According to MS-PBEl, monoclinic CdCu2SiS2Te2 [C2, no. 5] has a directionally averaged hole effective mass (harmonic mean) of 0.273 m_0.
At the DFT (LDA) level, orthorhombic NaHCl2 [Pnnm, no. 58] (+3% [010] uniaxial strain) (remark: doubtful) shows a directionally averaged hole effective mass (harmonic mean) of 1.367 m_0.
According to DFT (PBEsol), Ga3Al2P4As [R3m] has a directionally averaged hole effective mass (harmonic mean) of 0.236 m_0.
According to DFT (PBEsol), orthorhombic VTlF8 [Amm2, no. 38] (-1% [001] uniaxial strain) (remark: doubtful) has a directionally averaged hole effective mass (harmonic mean) of 0.881 m_0.
At the DFT (r2SCAN) level, Mg4Zn3O7 [R3m] shows a directionally averaged hole effective mass (harmonic mean) of 1.256 m_0.
At the rVV10 level, triclinic C38H40Cl6N6O2S2 [P-1, no. 2] (1 GPa) shows a directionally averaged hole effective mass (harmonic mean) of 0.871 m_0.
At the DFT (r2SCAN) level, rhombohedral Zr3Si4C7 [R3m, no. 160] shows a directionally averaged hole effective mass (harmonic mean) of 1.688 m_0.
At the AM05 level, wurtzite AlAs [P63mc, no. 186] (+2% [0001] uniaxial strain) shows a directionally averaged hole effective mass (harmonic mean) of 0.274 m_0.
According to DFT (r2SCAN), cubic TaBiBa2O6 [Fm-3m, no. 225] has a directionally averaged hole effective mass (harmonic mean) of 0.357 m_0.
According to HLE17, tetragonal NbScO4 [I41/amd, no. 141] has a directionally averaged hole effective mass (harmonic mean) of 1.685 m_0.
At the DFT (r2SCAN) level, orthorhombic PdCs2S2 [Immm, no. 71] shows a directionally averaged hole effective mass (harmonic mean) of 1.253 m_0.
According to TASK, tetragonal Al2ZnSe2S2 [P-4, no. 81] has a directionally averaged hole effective mass (harmonic mean) of 1.066 m_0.